Calculated properties

the reaction MoCp2Cl2(g) + 5/4 (CH3)2NNH2(g) → Mo(s) + 7/4 CpH(g) + 5/4 CH3NCH2(g) + 5/4 HCN(g) + 2 HCl(g) | r²SCAN+rVV10//rev-vdW-DF2 (remark: this method missed its lab check, putting depositions too far uphill) | electronic energy of reaction 3.83 eV | reaction Gibbs energy at 200 °C with all gaseous species at partial pressures of 1 bar 0.19 eV | reaction Gibbs energy at 300 °C with all gaseous species at partial pressures of 1 bar -0.46 eV | reaction Gibbs energy at 400 °C with all gaseous species at partial pressures of 1 bar -1.10 eV
RuAl (Pm-3m, no. 221), suspended (111)-oriented film, 1.12 nm in thickness,, conduction along [1-21] at 300 K, ordered array of 6.5 fluorine adatoms per nm² on the upper face of 13 atomic layers ending in aluminum on both sides | r2SCAN (remark: not checked against measurements) | ballistic electrical conductance per unit transverse length 11.1 G₀/nm | ballistic conductance per unit cross-sectional area 0.766 ×10¹⁵ S/m² | ratio of ballistic conductance per cross-sectional area to that of the bulk 0.560 | conductivity relative to bulk at the same constant relaxation time 0.284 | ballistic conductance relative to the clean film along the same crystal direction 1.09
O-deficient, N-doped tetragonal HfO2 (P42/nmc) with 3.12% N on anion sites and 1.56% compensating vacancies on O sites, lattice-matched to the (001) plane of the polar phase at -2% biaxial strain, in its own lowest-energy orientation, Hf32O61N2 supercell | r²SCAN+rVV10 (remark: the tetragonal cell is distorted, and is tetragonal only on average) | mean net Bader charge of Hf 2.72 e | mean net Bader charge of O -1.37 e | mean net Bader charge of N -1.80 e
hydroxylated α-Al2O3(0001), with 15.3 bridging OH per nm², band of the antisymmetric Si-C stretch of CH3 bonded to Si (mixed with the Al-O stretch of OH bonded to two Al; 2 modes per cell) at the reacting site before the step O-SiMe3* + Al2Me6 → O-Al2Me5* + SiMe4 (earlier: SiMe3(NMe2) binds at O-H and loses NMe2 as HNMe2), 1.4 nm² cell | r²SCAN+rVV10 (remark: such values missed their lab check in r2SCAN+rVV10) | position of the band's lowest-lying mode in the harmonic approximation 661 cm^-1 | highest harmonic frequency in the band 667 cm^-1
WF6 adsorbed on GaN(10-10), with one F on each top Ga and one H on each top N, not dissociated, surface concentration 1.01E14 cm-2 | r²SCAN+rVV10 (remark: not checked against measurements) | Ead (negative values indicate attraction to the surface) -0.50 eV
ordered In0.5Al0.5P (P-4m2, no. 115), As_i defect | HSE06 (remark: a lower state may be missing; this method missed its lab check) | (0/1+) level relative to the valence band maximum 1.18 eV | donor ionization energy (0/1+) 1.09 eV | acceptor ionization energy (1-/0) 1.55 eV | (1-/0) level's depth below the conduction band minimum 0.71 eV
breaking of the Al-O bond in a cluster model of Al2O3, AlCl2(H2O)-OAl(OH)2(H2O), by aqueous H2O2 along a pathway that preserves the latter's O-O bond, 3 additional explicit waters, etchant concentration 1 mol L⁻¹, via initial coordination of the entering ligand to the metal, not the lowest route located | r²SCAN-D4/SMD//B3LYP-D4 (remark: this method missed its lab check; the metal has fewer neighbors than in many solids, so may react far more easily than its film; the metal may hold too few waters; ωB97M-V's barriers on metals are below measured ones; forms with a further bridge, which can be much lower, were left out) | largest free energy barrier at 25 °C measured from the reactants or any preceding minimum 52.1 kJ/mol
Al(N(CH3)2)(CH3)2 adsorbed at the Al termination of D0₂₃ ZrAl3(110) | detailed balance with unit sticking on r²SCAN+rVV10//rev-vdW-DF2 (remark: the same calculation in rev-vdW-DF2 missed its lab check on binding energies; some starts fell apart, so it may be short-lived) | log10(k_des/s⁻¹) at 200 °C -3.3 | log10(k_des/s⁻¹) at 300 °C 0.7 | log10(k_des/s⁻¹) at 400 °C 3.4
SiH4_ads + F_ads → SiH3_ads + HF_ads on the Si-terminated tetragonal MoSi2(112) surface pre-covered by 9.7 fluorine atoms per square nanometre, lateral cell area: 1.24 nm² | harmonic transition-state theory on optB88-vdW//rev-vdW-DF2 (remark: the same calculation in rev-vdW-DF2 missed its lab check on clean surfaces' barriers; the surface itself rearranges; the layer rearranges into a higher form than its reference, and a lower one may exist; may include a further rebuilding of the surface) | log10 of the forward rate coefficient in s⁻¹ per surface site at 200 °C, for unit coverages of the reactants -12.9 | log10 of the forward rate coefficient in s⁻¹ per surface site at 300 °C, for unit coverages of the reactants -8.5 | log10 of the forward rate coefficient in s⁻¹ per surface site at 400 °C, for unit coverages of the reactants -5.5 | log10 of the backward rate constant in site⁻¹ s⁻¹ at 300 °C and unit coverages 1.5
amorphous In-Ga oxide (In:Ga = 1:5), H atom (neighbours Ga at 1.58 Å (which has 3 O), In at 2.16 Å (4 O); nearest O at 2.46 and 2.58 Å) at an O vacancy with one H 3.0 Å away (charge 0; as H on metal; the missing O was bonded to 3 Ga; the metals nearest to the vacant site are Ga at 1.6 Å, Ga at 1.8 Å, Ga at 2.2 Å, Ga at 3.5 Å and Ga at 3.5 Å) | HSE06 on r²SCAN geometries (remark: not checked against measurements; a learned potential made the glass; this form is never the stable one in HSE06) | isotropic hyperfine constant A_iso of ¹H 5.5 MHz | ¹H A-tensor principal value (smallest by absolute value) 3.2 MHz | ¹H hyperfine coupling tensor principal component (intermediate in magnitude) 3.5 MHz | largest-magnitude eigenvalue of the ¹H hyperfine matrix 9.8 MHz
polar Pca2₁ HfO2 containing Gd on 6.25% of cation sites together with compensating O-site vacancies on 1.56% of O sites, ε = +1% (biaxial), (001) film, Hf30Gd2O63 SQS supercell, uniform P reversal along the tetragonal-mediated path | HSE06 on r²SCAN+rVV10 geometries (remark: not checked against measurements; the tetragonal structure is no minimum here, so the path may pass by others) | ferroelectric switching barrier 70.5 meV per formula unit
outward migration of boron at the Ni/Si-terminated (010) surface of NiSi, b < a < c setting, B coverage 1.7 nm⁻², lowest-energy site ≤ 2.15 Å deep → lowest-energy surface site | rev-vdW-DF2 + harmonic transition-state theory (remark: not checked against measurements; a host atom moved far off its site; metastable, as a structure with a displaced host atom lies over 1 eV lower) | log10 k (k in s⁻¹) at 200 °C 9.0 | log10 k (k in s⁻¹) at 300 °C 9.7 | log10 k (k in s⁻¹) at 400 °C 10.2
Ni(CO)4 on Al/Ni-terminated NiAl(110) in the presence of preadsorbed C2H5 (4.3 × 10¹⁴ cm⁻²), lateral cell area: 0.94 nm² | r²SCAN+rVV10//rev-vdW-DF2 (remark: the same calculation in rev-vdW-DF2 missed its lab check on clean surfaces; the layer rearranges into a higher form than its reference, and a lower one may exist) | adsorption energy, with more negative values meaning stronger binding -1.95 eV | adsorption energy relative to that on the clean surface (positive = destabilized) 0.17 eV
Mo2C (Pbcn), interstitial Ir | optB86b-vdW on r²SCAN geometries (remark: not checked against measurements; a lower, disordered structure isn't counted) | heat of solution of Ir from bulk iridium 5.46 eV
one S atom on free-standing monolayer 1H-WS2 with one S vacancy in the upper face, final site for approach from below | r²SCAN+rVV10 | height h relative to the sheet's mid-plane (positive above) -3.50 Å | Bader charge on S -0.18 e | magnetic moment in the PAW sphere of S 0.00 μB | shortest distance from the guest S to the sheet's S 1.93 Å | maximum displacement d_max of any atom in the sheet 0.09 Å | net magnetic moment 0.00 μB
reaction Ru(cyclo[C(CH2)CHCHCHCH])(MeCp)* → Ru(MeCp)* + cyclo[C(CH2)CHCHCHCH]* on Ru(0001) | harmonic transition-state theory on rev-vdW-DF2 (remark: this method missed its lab check on barriers; an adsorbate's ring lies on the surface, and has nearly left its metal) | log10 of the forward rate coefficient in s⁻¹ at 200 °C 12.6 | log10 of the forward rate coefficient in s⁻¹ at 300 °C 12.7 | log10 of the forward rate coefficient in s⁻¹ at 400 °C 12.8
WS2, W knock-on, 2H polytype (6 S neighbours), 150-atom box at 0 K on the r2SCAN+rVV10 lattice, knock-on velocity parallel to [-0.32 1 -0.68 -0.47], 16° from head-on at a bonded neighbour, clearing the S atom 2.3 Å ahead by 0.7 Å, single 18.8 eV knock-on run | r²SCAN molecular dynamics | potential energy relative to the perfect crystal at 10.43 fs 2.82 eV | potential energy relative to the perfect crystal at 13.2 fs 4.08 eV | potential energy relative to the perfect crystal at 19.3 fs 5.61 eV | potential energy relative to the perfect crystal at 28.46 fs 6.47 eV | potential energy relative to the perfect crystal at 42.08 fs 10.05 eV | potential energy relative to the perfect crystal at 62.05 fs 11.69 eV
S_Cu substitutional defect at the (112) symmetric [1-10]-tilt grain boundary in θ-CuAl2, one solute per 0.83 nm² of boundary area | RPBE (remark: not checked against measurements; the solute relaxes over 1 Å off that site) | segregation energy from its most stable form, off the lattice sites beside an empty Cu site, in bulk CuAl2 (negative if bound) (most stable site) -0.90 eV
MoC (P-6m2, no. 187), Ni_C defect | PBEsol on r²SCAN geometries (remark: not checked against measurements) | solution energy of Ni relative to bulk Ni and diamond 4.73 eV
m-HfO2, W_Hf–Al_Hf, ground-state structure at each charge state q | r2SCAN (remark: not checked against measurements) | lowest principal value of the elastic dipole tensor for q = +1, EF = E_VBM (positive = expansive) -19.2 eV | intermediate principal component of the defect elastic dipole in charge state +1, Fermi energy at the valence-band maximum, positive for a defect that expands the host -15.4 eV | highest elastic dipole principal value for the defect with charge +1, Fermi level at the top of the valence band (expansion positive) -5.4 eV
MgAl2O4 (Fd-3m), spinel structure, in tension along [100], other stresses relaxed | HSE06 on r²SCAN geometries (remark: past the first instability in r2SCAN; on a coarse k-mesh that may miss the band edges) | bandgap at the r2SCAN peak stress 5.90 eV
reactant complex of the gas-phase abstraction Ti(CH3)2Cp2 + Cl → Ti(CH2)(CH3)Cp2 + HCl, 2S+1 = 2 | ωB97M-V//ωB97X-D3(BJ) (remark: not checked against measurements) | H(298 K) − ΣH(free reactants, 298 K) -48.3 kJ/mol
zinc blende Zn0.67Mg0.33O with Ce on 4.17% of the cation sites and compensating vacancies on 4.17% of the cation sites, stress-free, one quasi-random Zn28Mg16Ce2O48 cell | LDA (remark: not checked against measurements) | a 4.514 Å
V_N defect in the interface region of Si3N4 on GaN(1-100), distance into GaN from interface 2: 0.5 Å, first coordination shell of 3 Ga and 1 Si | TASK (remark: one site in one model; the same calculation in HSE06 missed its lab check) | effective U for charge state 0 0.09 eV | effective U for charge state -1 1.82 eV | effective U for charge state -2 -0.08 eV
slab of Pca2_1 HfO2(111) in contact on both sides with the (111) surface of short-circuited palladium electrodes, 6 cation planes, fcc Pd clamped to the film's in-plane lattice parameter, abrupt single-domain supercell, polarization measured against cubic fluorite, planes numbered from the interface facing the tail of P | r²SCAN+rVV10 (remark: not checked against measurements) | average Bader charge of the cations in cation plane 1 2.61 e | average Bader charge of the cations in cation plane 2 2.66 e | average Bader charge of the cations in cation plane 3 2.66 e | average Bader charge of the cations in cation plane 4 2.66 e | average Bader charge of the cations in cation plane 5 2.66 e | average Bader charge of the cations in cation plane 6 2.56 e
Be_Ti substitutional defect in amorphous TiB2, avg. over sites | RPBE on r²SCAN geometries (remark: not checked against measurements; a learned potential made the glass) | site-substitution energy against elemental bulk Be and Ti 2.27 eV
amorphous In-Ga-Zn oxide (In:Ga:Zn = 3:1:2), mean spectrum of 8 random O atoms, defect-free, quenched sample 6, 1 eV broadening, energy scale calibrated to ZnO's measured peak | r²SCAN with a full core hole (remark: not checked against measurements; a learned potential made the glass) | O K-edge XAS cross section at the maximum of the sole peak 0.97 Mb
gas-phase ion-pair formation e⁻ + Pt(CO)3(PMe3) → Pt(CO)3⁻ + PMe3⁺ + e⁻ | PBE0-D3(BJ)//ωB97X-D3(BJ) (remark: not checked against measurements) | thermochemical threshold at 0 K 7.49 eV
gaseous AlH2(PH3), name: dihydrido(phosphine)aluminium | binary-encounter-Bethe (BEB) theory on G0W0 levels//ωB97X-D3(BJ) (remark: not checked against measurements) | total electron impact ionisation cross-section at 8 eV 0.386 Å² | total electron impact ionisation cross-section at 10 eV 0.977 Å² | total electron impact ionisation cross-section at 12 eV 1.81 Å² | total electron impact ionisation cross-section at 15 eV 3.28 Å² | total electron impact ionisation cross-section at 20 eV 5.86 Å² | total electron impact ionisation cross-section at 30 eV 8.70 Å²
amorphous In-Ga-Zn oxide (In:Ga:Zn = 5:1:6), nearest metal to an H on metal at an O vacancy holding one H (charge +1) | LAK on r²SCAN geometries (remark: such values missed their lab check; a learned potential made the glass) | arithmetic mean of the unsigned ⁷¹Ga quadrupole couplings C_Q (eQV_zz/h) at 6 such gallium sites 16.3 MHz | smallest absolute ⁷¹Ga NQCC (C_Q) across 6 sites where that atom is Ga 13.4 MHz | upper end of the range of unsigned ⁷¹Ga quadrupole couplings C_Q at 6 such gallium sites 20.2 MHz | 1σ spread in the absolute ⁷¹Ga quadrupole coupling constant C_Q across 6 sites where the atom is Ga 2.6 MHz
product complex of the gas-phase reaction MoH2Cp2 + Si(OH)3(Si(OH)3) → MoH(Si(OH)3)Cp2 + SiH(OH)3, singlet; second reactant: a molecular model of an oxygen vacancy, which is an Si-Si bond; surface modeled: silica | PBE0-D3(BJ)//ωB97X-D3(BJ) (remark: not checked against measurements) | H(298 K) − ΣH(free reactants, 298 K) -109.2 kJ/mol
MgZnO2 in space group Pmc2₁ doped to 2.6×10²¹ cm⁻³ with In on the Mg sublattice (12.5% of sites), non-SOC calculation, ordered alloy host at its undoped r2SCAN lattice constants, periodic neutral impurity array | LAK on r²SCAN geometries (remark: not checked against measurements) | band velocity at the Fermi surface normalized to the undoped band's (corrected for the dopant array's band folding) 0.90 | spectral weight of the unfolded band at the Fermi surface 70 % | In band character at EF 26 % | contribution of the replaced host atom to the band at the Fermi surface before doping 1.1 %